Within r²SCAN+rVV10, the reaction H2(g) + Cl* → H* + HCl(g) (exchange with a surface group; the two bonds swap partners) at a surface Si atom at a step's edge on otherwise H-covered 4H-SiC(000-1) with bilayer steps (a neighbouring Si bears H, 2.62 nm² cell) is found to have a R(H-Si) in the transition-state geometry, new bond of 2.10 angstrom, a R(H-Cl) in the transition-state geometry, new bond of 1.93 angstrom, a TS bond length of the H–H bond that is cleaved of 0.80 angstrom, a R(Si-Cl) in the transition-state geometry, bond broken of 3.56 angstrom and a νi(TS), lower bound of 612 1/cm.
Within r²SCAN+rVV10, the reaction H2(g) + Cl* → H* + HCl(g) (exchange with a surface group; the two bonds swap partners) at a surface Si atom on Si(001)-(2×1):Cl (A = 2.36 nm² per surface cell) is found to have a R(H-Si) in the transition-state geometry, new bond of 1.70 angstrom, a R(H-Cl) in the transition-state geometry, new bond of 1.75 angstrom, a TS bond length of the H–H bond that is cleaved of 0.89 angstrom, a R(Si-Cl) in the transition-state geometry, bond broken of 2.64 angstrom and a νi(TS), lower bound of 650 1/cm.